{"compound": "orthorhombic LaCN₂F", "space_group": "Cmcm, orthorhombic", "system": "(100) surface, 5.8 Å film", "method": "DFT-PBEsol", "E_vac − E_CBM [eV]": 1.95}
{"compound": "tetragonal Rh₃Cr₂", "space_group": "I4/mmm, tetragonal", "method": "DFT-PBEsol", "DOS within ~0.2 eV of EF [states/eV per atom]": 0.968, "polycrystalline shear modulus in the Voigt-Reuss-Hill approximation [GPa]": 155.1, "modulus of elasticity (Hill average) [GPa]": 394.0, "elastic stiffness coefficient c11 [GPa]": 569.5, "elastic stiffness coefficient c12 [GPa]": 88.16, "elastic stiffness coefficient c13 [GPa]": 199.9}
{"compound": "Pd2Ge", "space_group": "I4/mmm", "system": "Ga substituting for Ge, 1 in 8", "method": "r²SCAN-L", "remark": "doubtful: it includes the strain energy of another functional's geometry", "substitution energy [eV]": -0.32}
{"compound": "hexagonal Cu₅Co₃Ru₂", "space_group": "P6̄m2, hexagonal", "method": "hybrid DFT (HSE06)", "DOS within ~0.4 eV of EF [states/eV per atom]": 0.419, "spin polarization near EF [%]": -34.40, "maximum site-projected spin moment [Bohr magnetons]": 2.211}
{"compound": "trigonal Zr₂HfSe₃Te₃", "space_group": "P3m1, trigonal", "system": "S atom occupying a Te lattice site (STe) (site 3 of 3), 1 in 12", "method": "HSE12", "DOS within ~0.4 eV of EF [states/eV per atom]": 0.091}
{"compound": "monoclinic MoBa₃O₆", "space_group": "C2/m, monoclinic", "method": "HISS", "theoretical min. direct gap [eV]": 4.399, "harmonic average of the effective mass of holes over crystal directions [m_0]": 1.672}
{"compound": "hexagonal GaCuMn", "space_group": "P6₃/mmc, hexagonal", "system": "(101̄0) surface, 10.6 Å film", "method": "hybrid DFT (HSE06)", "remark": "doubtful: it includes the strain energy of another functional's geometry", "surface energy γ [J m-2]": 1.45}
{"compound": "WZrSi", "system": "thin (001)-oriented layer, about 8 Å thick (on the ordered crystal's own axes)", "method": "hybrid DFT (HSE06)", "DOS within ~0.2 eV of EF [states/eV per atom]": 0.398}
{"compound": "hexagonal MoMnP₂", "space_group": "P6₃/mmc, hexagonal", "system": "neutral Mo-site vacancy (VMo), 32-atom cell", "method": "HSE12s", "DOS within ~0.4 eV of EF [states/eV per atom]": 0.389, "spin polarization near EF [%]": -32.10, "total magnetization of the cell [Bohr magnetons]": 24.98, "maximum site-projected spin moment [Bohr magnetons]": 3.517}
{"compound": "trigonal CrTl₂F₆", "space_group": "P3̄m1, trigonal", "method": "DFT (r2SCAN)", "cell length a [angstrom]": 5.789, "lattice parameter c [angstrom]": 4.776, "ρ [g/cm3]": 6.884, "average distance from each atom to its closest neighbor [angstrom]": 2.079, "min. internuclear distance [angstrom]": 1.837}
{"compound": "orthorhombic VTiW₂O₈", "space_group": "Imm2, orthorhombic", "system": "neutral native O interstitial (Oᵢ), 36-atom cell", "method": "r²SCAN+D3(BJ)", "DOS within ~0.4 eV of EF [states/eV per atom]": 0.311, "spin polarization near EF [%]": 13.36, "total magnetization of the cell [Bohr magnetons]": 6.607, "maximum site-projected spin moment [Bohr magnetons]": 1.659}
{"compound": "monoclinic AlGa₂As₃", "space_group": "C2, monoclinic", "method": "PET-OMAD-S+D3(BJ) (machine-learned potential)", "volume per atom [Å3/atom]": 22.1}